Crystal	Space group	Case	Method	Electron band mass [mₑ]
Sc2AlBN4	Pm	using the Ga2AlBN4 cell parameters	DFT (PBEsol)	0.54